Calculated properties

When fluorine substituting for oxygen (F_O) (site 2 of 6) in NbTi3O8 (#25) (1 out of 16) is calculated with HSE, the D(E) averaged from about 0.4 eV below to about 0.4 eV above EF is 0.319 states/eV per atom. When magnesium substituting for indium (Mg_In) (site 4 of 4) in In4Ga2N3As3 (#156) (1 out of 16) is calculated with LDA (remark: doubtful: it includes the strain energy of another functional's geometry), the energy of substitution is -1.35 eV. When Ta5W (Cmmm) is calculated with HSE (remark: doubtful: it includes the strain energy of another functional's geometry), the formation energy per atom is -0.04 eV per atom. We ran PBEsol+DMFT on FeAu5 (#12) and found that its max. long-lived d moment (PM state) is 2.783 μ_B and its maximum short-time (τ = 0) d-shell moment is 2.877 μ_B. When aluminum substituting for silicon (Al_Si) (site 1 of 4) in Ge5Si4C (#44) (1 out of 20) is calculated with r²SCAN, the lattice constant a is 3.757 angstrom, the unit-cell parameter b is 3.803 angstrom, the unit-cell parameter c is 26.96 angstrom, the mean dopant–neighbour distance over the 4 closest atoms is 2.319 angstrom and the per-atom volume change ΔV/V0 is 0.384 %. When a neutral Ru vacancy in V7Ru (Im-3m) (32-atom cell, Ru-rich) is calculated with PET-MAD-S 1.6 (machine-learned potential), the E_f is 4.53 eV. When MoNi2Al (#123) is calculated with r²SCAN, the mean atomic volume is 12.3 Å³/atom. We ran HSE06+BSE on ZnV2O6 (#5) and found that its EB of the lowest-lying direct exciton is 1.039 eV, its energy of the first bright exciton is 3.200 eV, its strong-absorption onset (α = 10 μm⁻¹) is 3.511 eV, its power reflection coefficient at 589 nm is 15.18 % and its 589 nm refractive index is 2.276.